DFT results

Compound  Symmetry  System  Theory  Remark  CBM depth below vacuum [eV]  expt.
KNa4I5  Immm  (100) surface, 4.6 Å film  HSE12  -  1.88  -
La₂S₃ (lanthanum sesquisulfide)  C2/m, no. 12  (010)-oriented surface, 12.6 Å thin film  DFT (r2SCAN)  -  2.51  -
AgCuGeSe₃  Cc, no. 9  (010)-oriented surface, 18.1 Å thin film  DFT (r2SCAN)  -  4.88  -
Sr5Se4Te  I4/m  (001) surface, 12.6 Å film  BEEF-vdW  -  2.48  -
stannite CuZn₂InS₄  I4̄2m, no. 121  (100)-oriented surface, 8.1 Å thin film  DFT (PBEsol)  -  3.69  -
PtGeTe  Pca2₁, no. 29  (010)-oriented surface, 12.6 Å thin film  HSE03  -  5.03  -
GaNbO4  I41md  (110) surface, 4.6 Å film  DFT (PBEsol)  -  4.57  -
CoI₂O₆  P2₁, no. 4  (001)-oriented surface, 9.3 Å thin film  hybrid DFT (HSE06)  -  2.34  -
Pb₂O₃ (lead sesquioxide)  R3̄, no. 148  (112̄0)-oriented surface, 11.5 Å thin film  hybrid DFT (HSE06)  -  4.42  -
In₄P₂AsSb  P3m1, no. 156  (112̄0)-oriented surface, 8.6 Å thin film  DFT (r2SCAN)  -  3.82  -
MgCdTe₂  Pmc2₁, no. 26  (110)-oriented surface, 11.9 Å thin film  DFT (r2SCAN)  -  3.52  -
La₂GeI₂  R3̄m, no. 166  sheet, 3-layer stack  PBEsol+D3(BJ)  -  4.59  -
CuGa₂AsSe₂  Cmc2₁, no. 36  (010)-oriented surface, 6.8 Å thin film  hybrid DFT (HSE06)  -  3.78  -
Sr₂AlBiO₆  I4/m, no. 87  (100)-oriented surface, 8.3 Å thin film  r2SCAN+rVV10  -  5.51  -
La₂Ti₂O₇ (lanthanum dititanate)  -  (110) film, roughly 12 angstroms thick, using the ordered phase's crystallographic axes  LDA+SOC  -  2.36  -
BaAlSiF  P4/nmm  (101) surface, 11.5 Å film  DFT (r2SCAN)  -  3.75  -
2H-tin disulfide  -  sheet, 2-layer stack  PBEsol+D3(BJ)  -  5.25  SnS2 (P-3m1): electron affinity = 4.16 eV (single crystal, 300 K, slight surface contamination, possible band bending, XPS and IPES)
MgCd₄O₅  I4/mmm, no. 139  (001)-oriented surface, 11.5 Å thin film  hybrid DFT (HSE06)  -  3.96  -
Hg2Zn2SeTe3  P3m1  (11-20) surface, 6.6 Å film  DFT (r2SCAN)  -  3.92  -
stannite Cu2CdGeSe4  I-42m  (100) surface, 11.5 Å film  DFT (PBEsol)  -  4.88  -
CrMnSb₂O₈  Cmmm, no. 65  (010)-oriented surface, 9.9 Å thin film  DFT (r2SCAN)  not the ground state  6.08  -
LiBa₂AgP₂  P6̄m2, no. 187  (112̄0)-oriented surface, 8.9 Å thin film  r2SCAN+D3(BJ)-ATM+SOC  -  2.15  -
PtTeSe4  -  sheet  HSEsol  -  4.60  -
Bi2Se2Te  R3m  sheet, 1 layer  HSE06+D3  doubtful  4.39  -